Computed values

1. Al(CH3CH(CH2)CH3)3 adsorbed on Al/Sc-terminated Al3Sc(111) precovered with 2.5 (Cp) per nm², surface cell area 2.03 nm²: RPBE//rev-vdW-DF2 (remark: the same calculation in rev-vdW-DF2 missed its lab check on clean surfaces) adsorption energy (negative if bound) 0.82 eV
2. hexagonal Ru (P6_3/mmc), decohesion at a (0001) layer of copper atoms substituting for ruthenium, Cu coverage 5.26 atoms nm⁻² or 1 per 3 primitive 1×1 cells, no net cell charge, cleavage through a 2.13 Å interlayer gap: RPBE on rescaled r2SCAN geometries (remark: not checked against measurements) relaxed work of separation (both faces together) 4.15 J/m²
3. amorphous Ga-Zn oxide (Ga:Zn = 5:1), O atom (bonded to 3 Ga at 1.84 to 1.92 Å), defect-free, quenched sample 6: HSE06 on r2SCAN geometries (remark: such values missed their lab check; a learned potential made the glass) quadrupole coupling C_Q of ¹⁷O 6.85 MHz
4. N penetration into stepped Ir(211), most weakly bound N adatom at a coverage of 9.6 atoms/nm² (7 per cell), the rest remaining adsorbed, from its most stable surface site to its most stable subsurface site within 2.15 Å of the surface: r2SCAN+rVV10 on rescaled rev-vdW-DF2 geometries (remark: not checked against measurements; metastable, as a structure with two adatoms bonded lies lower) overall barrier (without zero-point energy) 1.60 eV
5. monoclinic HfO2 (P2_1/c), Ca_Hf-W_Hf associate, charge +1, spin 1/2, about C1 symmetry, nucleus: Hf with 7 O at 2.04 to 2.20 Å, 2.09 Å from the atom with the most spin: r2SCAN on HSE06 geometries (remark: this charge is never the stable one; the isotropic part lacks core polarization) isotropic ¹⁷⁷Hf hyperfine coupling a -21.7 MHz, axial ¹⁷⁷Hf hyperfine coupling b (A∥ = a + 2b) -0.72 MHz
6. homogeneous gas reaction SiF4 + SiF2 → SiF3SiF3 (bond insertion): PW6B95-D3(BJ)//ωB97X-D3(BJ) reaction enthalpy at 298 K -111.7 kJ/mol
7. reaction Al(N(CH3)2)2Cl* → Al(N(CH3)2)Cl* + N(CH3)2* on Al/Cu-terminated η2-CuAl(001) (axes b < c < a): rev-vdW-DF2 (remark: this method missed its lab check; the barrier may be too low, as DFT didn't follow the whole path) activation barrier from the adsorbed reactant 1.09 eV, energy of the transition state relative to the gas-phase reactant -2.14 eV
8. gaseous As(NEt2)2(OH), name: bis(diethylamino)(hydroxy)arsine: ωB97X-D3(BJ) shortest As-N distance (center to ligand) 1.823 Å, longest As-N distance (center to ligand) 1.857 Å, As-O distance 1.796 Å, N-As-N angle 96 degrees, smallest N-As-O angle 94 degrees, largest N-As-O angle 104 degrees
9. α-cristobalite SiO2(101) with a single-silanol surface concentration of 4.9 × 10¹⁴ cm⁻², reaction O-Si(NMe2)3* + H2O → O-Si(NMe2)2(OH)* + HNMe2 (co-reactant's ligand exchange; following O-H* + Si(NMe2)4 → O-Si(NMe2)3* + HNMe2; the grafted Si is bonded to one O of the surface), 1.63 nm² supercell: transition-state theory on r2SCAN+rVV10 (remark: this method missed its lab check on barriers) log10 of the rate of crossing the barrier in s⁻¹ (from the gas at 1 Torr, per free site, 100 °C) -4.9, log10 of the rate of crossing the barrier in s⁻¹ (from the gas at 1 Torr, per free site, 200 °C) -3.7, log10 of the rate of crossing the barrier in s⁻¹ (from the gas at 1 Torr, per free site, 300 °C) -2.9, log10 of the rate of crossing the barrier in s⁻¹ (from the gas at 1 Torr, per free site, 400 °C) -2.3, log10 of the rate constant of crossing the barrier in s⁻¹ (from the adsorbed state, 100 °C) -3.2, log10 of the rate constant of crossing the barrier in s⁻¹ (from the adsorbed state, 200 °C) -0.1
10. rhombohedral perovskite LaAlO3, N_O: hybrid DFT (HSE06) (remark: a further charge may be stable; not checked against measurements) highest stable charge 3 e, lowest stable charge -1 e
11. aluminum interstitial in amorphous La2Hf2O7, averaged over the lowest-energy site in each cell: DD-PBE0 on r2SCAN geometries (remark: not checked against measurements; a learned potential made the glass; charge or spin leaves the guest in some cells; a charge between them is left out, as it didn't stay on the guest) transition level above valence band (+3/+1) 4.59 eV
12. Pca2_1 ZrO2 (001) slab in vacuum (6 cation layers), polar c axis, 1×2 cell, 2 OH⁻ on the P+ face, 2 H⁺ on the P− face and 1 Ce_Zr per 53 Å², Ce in the P− surface cation layer: PBEsol on r2SCAN+rVV10 geometries (remark: the same calculation in r2SCAN+rVV10 missed its lab check) segregation energy from the film's middle (negative if favorable) -0.596 eV per Ce
13. Ti(0001) with its terrace covered by 7.6 F per nm², etch step *TiF2 + *F → TiF3(g) (the Ti is an adatom, and takes F from the terrace), 1.19 nm² surface cell: r2SCAN+rVV10 (remark: not checked against measurements; r2SCAN+rVV10's magnetism here may be an artefact) reaction energy (to the adsorbed products, before desorption) 0.71 eV
14. cubic Cu (Fm-3m), decohesion at a (100) layer of iridium atoms substituting for copper, Ir coverage 3.92 atoms nm⁻² or 1 per 4 primitive 1×1 cells, no net cell charge, cleavage through a 1.79 Å interlayer gap: DFT (r2SCAN) rigid separation energy (at a rigid opening of 2.2 Å) 3.551 J/m², rigid separation energy (rigidly separated, far apart) 3.900 J/m²
15. trigonal Cu2Al3 (P-3m1), isolated 0.61 nm thick (11-20) slab, 3-layer slab at 300 K, current in the [1-100] direction: PBEsol on rescaled r2SCAN geometries (remark: not checked against measurements) ballistic conductance per width (Fermi level shifted by -0.2 eV) 6.37 G₀/nm, ballistic conductance per width (Fermi level shifted by -0.1 eV) 6.48 G₀/nm, ballistic conductance per width (Fermi level shifted by +0.1 eV) 5.65 G₀/nm, ballistic conductance per width (Fermi level shifted by +0.2 eV) 5.92 G₀/nm
16. S substituting for Ni at the coincidence interface of Si-terminated NiSi2(111) with Si-terminated 3C-SiC(111), one solute per 1.13 nm² of interface, lattice-matched at 9:13 surface cells with a 13.9° twist, mismatch strain of 2.9% and 2.9% taken up by SiC: DFT (PBEsol) (remark: the same calculation in r2SCAN missed its lab check; an idealized interface, with no sites tried inside the SiC; the conductor would break within itself first; includes a transfer of charge that parted faces wouldn't have) Rice-Wang change in the work of separation per solute atom (negative if embrittling) (solute on the SiC fracture surface) -2.36 eV
17. perovskite-type KNbO3, coherently strained (111) film, biaxial ε∥ = 0%, R3m symmetry: DFT (LDA) (remark: not checked against measurements; functionals give different space groups) strain energy relative to the stress-free cell 0.0 meV per formula unit, mean in-plane stress (positive if tensile) 0.0 GPa
18. the aqueous cleavage of the Si-N bond of Si(OH)F2-NHSiH3 (a cluster model of silicon nitride) by H2PO4⁻, 3 further explicit waters, etchant at 1 mol/L, associative path: ωB97M-V/C-PCM//B3LYP-D4 (remark: this method missed its lab check; the change with temperature is unreliable; ωB97M-V's Si-N barriers are far below those from measured etch rates) log10 of the Eyring rate per bond in s⁻¹ (80 °C, 1 mol/L of etchant) 7.9, log10 of the Eyring rate per bond in s⁻¹ (160 °C, 1 mol/L of etchant) 6.8
19. reactant complex of the gas-phase protolysis Ir(CH2CHCHCH2)Cp + HCl → Ir(CH2CHCHCH2)Cl + CpH, singlet state: ωB97X-D3(BJ) Ir-C distance (bond that the reaction breaks) 2.20 Å, Ir-C Mayer bond order (bond that the reaction breaks) 2.13, H-Cl distance (bond that the reaction breaks) 1.32 Å, H-Cl Mayer bond order (bond that the reaction breaks) 0.86, Ir-Cl distance (bond that the reaction forms) 3.69 Å, Ir-Cl Mayer bond order (bond that the reaction forms) 0.04
20. zinc blende Al0.75Sc0.25N with Si on 2.08% of the cation sites and C on 2.08% of the anion sites, stress-free, one quasi-random Al35Sc12SiCN47 cell: DFT (r2SCAN) (remark: not checked against measurements) lattice constant a 4.496 Å
21. gaseous Co(SiCl3)(CO), name: carbonyl(trichlorosilyl)cobalt: ωB97M-V//ωB97X-D3(BJ) (remark: not checked against measurements; unsure, as CCSD(T) disagrees; spin-contaminated) vertical electron affinity 1.57 eV
22. near-interfacial O vacancy in the Al2O3/InP(001) heterostructure (In-terminated substrate), 5.8 Å into the amorphous Al2O3 from interface 1, the upper cation-terminated (001) face of InP against Al2O3, total charge +1, reaction: H in the O vacancy → the vacancy + H on a nearby anion: HISS (remark: one path at one site in one model; not checked against measurements) forward barrier 2.44 eV
23. pristine MgO(100), ordered monolayer of the phosphonic acid C4H11O3P (R-PO(OH)2 → RPO3H* + H*, R = butyl, H* on a surface anion), 4.55 × 10¹⁴ molecules/cm², 2 per cell: rev-vdW-DF2 (remark: this kind of calculation missed its lab check; such tilts were far too large; protons moved, so the layer isn't quite the equation's product; the molecules pull a cation off the surface, and may etch it) mean tilt of the tails from the surface normal 39.5 degrees
24. gaseous Cr(CO)4(OH2), name: aquatetracarbonylchromium: r2SCAN-D4//ωB97X-D3(BJ) (remark: not checked against measurements; the double hybrid and the other functionals disagree) vertical ionization energy 7.70 eV, vertical electron affinity 0.98 eV